Calculated properties

lithium metasilicate in Cmc2_1; DFT-r2SCAN; hole hopping barrier: 0.25 eV